{"formula": "interstitial H near the HfO₂/In-terminated InAs(001) interface", "case": "6.2 Å into the InAs from interface 1, the upper cation-terminated (001) face of InAs against HfO2, bonded to 1 As at charge +1, bonded to 1 In at charge -1", "xc": "HSE06", "remark": "one site in one model", "net spin moment, q = +1 [Bohr magnetons]": 0.00, "d(H–As), shortest bond of the H atom, q = +1 [angstrom]": 1.536, "IAO charge on the hydrogen atom (q = +1) [e]": -0.04}
{"formula": "Ti₃₀Si₄₅C₂₅ in the amorphous state", "case": "melt-quenched", "xc": "PBEsol", "remark": "some light atoms bonded to each other; not fully relaxed; a learned potential made the glass", "density [g/cm^3]": 3.88}
{"formula": "surface reaction N₂H₄(ads) → 2 NH₂(ads) on Ru(0001) with C₂H₅ preadsorbed at a coverage of 5.9 nm⁻²", "case": "1.02 nm² cell", "xc": "optB88-vdW//rev-vdW-DF2", "remark": "the same calculation in rev-vdW-DF2 missed its lab check on clean surfaces' barriers; any barrier to entering the layer is left out", "ETS relative to the gas-phase reactant [eV]": -0.26}
{"formula": "(110) surface of CuCl", "case": "reaction Cu* + Cl* + dmpe(g) → Cu vacancy + CuCl(dmpe)(g) (dmpe = 1,2-bis(dimethylphosphino)ethane) at a top Cu atom (originally bonded to 3 Cl), 1.60 nm² cell", "xc": "rev-vdW-DF2//r2SCAN+rVV10", "remark": "not checked against measurements; the whole slab distorted, so it may not be the real surface", "energy of the overall reaction per atom removed [eV]": -0.10}
{"formula": "interstitial hydrogen near the interface between Si₃N₄ and Si(001)", "case": "1.5 Å into the amorphous Si3N4 from interface 2, bonded to 1 N at charge +1, bonded to 1 Si at charge -1, Fermi level at the VBM of Si, against H2 molecules", "xc": "HSE06", "remark": "one site in one model; the H stays a proton, with its electrons on the stack's own atoms; not checked against measurements", "formation energy (q = 0) [eV]": 0.78}
{"formula": "cubic Sc₂O₃", "case": "fluorine–magnesium defect pair (F_O–Mg_Sc), charge 0, on the Sc site with 6 O at 2.12 Å, atom: Sc with 5 O at 2.05 to 2.15 Å and 1 F at 2.17 Å, 2.2 Å from the defect", "xc": "HSE06 ΔSCF on r2SCAN geometries", "remark": "such values missed their lab check, which had only other elements", "Sc 2p binding energy shift with respect to the corresponding site in the pristine bulk [eV]": 0.24, "Sc 2p core-level shift with respect to the site-averaged pristine bulk value [eV]": 0.21}
{"formula": "alpha-Al₂O₃", "sg": "No. 167", "case": "tantalum substitutional on aluminum, net spin 1 μB at charge -3 and 0 μB at charge -4, in a metastable form at charge -3", "xc": "DD-r2SCAN", "remark": "one charge is never the lowest (negative U); an unsure charge correction; such values missed their lab check", "vertical emission energy for recombination of a conduction band electron with the defect in charge state -3 [eV]": 0.72, "vertical photoionization energy for electron emission from charge state -4 [eV]": 3.17, "vertical optical emission energy, defect to valence band, charge -4 before capture [eV]": 6.98, "vertical photoionization energy for hole emission from charge state -3 [eV]": 9.43}
{"formula": "vanadium nitride (V₂N)", "sg": "No. 162", "case": "yttrium diffusion via vacancies, on V's site, paired with a vacancy of V, rich limits set by the pure elements or spontaneous vacancies, ignoring other compounds", "xc": "RPBE on r2SCAN geometries", "remark": "the same calculation in r2SCAN missed its lab check; diffusion in real samples may be far faster", "Ea for diffusion, equilibrium cv, V-rich [eV]": 4.54, "Ea for diffusion, equilibrium cv, N-rich [eV]": 3.26}
{"formula": "Ru at the Ir/TaN coincidence phase boundary, (111) plane of Ir against the N-terminated (0001) plane of WC-type TaN", "case": "one solute atom per 1.02 nm², matched at 16:13 surface cells, rotated by 13.9°, TaN strained by 2.7% and 2.7%", "xc": "r2SCAN", "remark": "not checked against measurements; an idealized interface, with no sites tried inside the TaN; the fracture surfaces are metastable", "fracture-surface segregation energy of a solute in Ir, from a bulk substitutional site to the Ir fracture surface, negative if bound [eV]": -0.10}
{"formula": "(Mg, Zr) co-doped layered hexagonal GaN with 16.7% Mg and 16.7% Zr on the cation sites, layers held flat", "case": "clamped to the wurtzite phase's (0001) plane at -2% biaxial strain, one quasi-random Ga32Mg8Zr8N48 cell", "xc": "r2SCAN", "remark": "not checked against measurements", "film energy relative to the wurtzite-type film [meV per formula unit]": 441.1}
{"formula": "bare Pt(111)", "case": "surface Pt atom (bonded to 9 Pt, and to In of the adsorbate; level with the adsorbate-free surface's top heavy atom; one of 3 alike) beside the adsorbed product of the step InMe3 → InMe2* + Me*, coverage 0.94 per nm²", "xc": "PBEsol ΔSCF on r2SCAN+rVV10 geometries", "remark": "its lab check passed, but had no case like this; the program warned about the relaxation's electronic state; the product may have lower forms", "BE(Pt 4f7/2) relative to the Fermi edge with single-line experimental calibration [eV]": 70.85, "Pt 4f7/2 CLS relative to the substrate component [eV]": -0.22}
{"formula": "slab model of the orthorhombic Pca21 ZrO₂ (001) surface (free-standing, 6 cation layers)", "case": "polar axis c, 1×2 cell, with 2 × (OH⁻ added on the positive face and H⁺ added on the negative face), doped with 1 Sn for Zr per 53 Å² cell, dopants in the outermost cation layer at the polarization's positive face", "xc": "r2SCAN+rVV10", "remark": "not checked against measurements", "mean change on doping in the bond vectors of cation layer 1, counted from the polarization's positive face [angstrom]": 0.07, "mean change on doping in the bond vectors of cation layer 2, counted from the polarization's positive face [angstrom]": 0.05, "mean change on doping in the bond vectors of cation layer 3, counted from the polarization's positive face [angstrom]": 0.02, "mean change on doping in the bond vectors of cation layer 4, counted from the polarization's positive face [angstrom]": 0.01, "mean change on doping in the bond vectors of cation layer 5, counted from the polarization's positive face [angstrom]": 0.00, "mean change on doping in the bond vectors of cation layer 6, counted from the polarization's positive face [angstrom]": 0.00}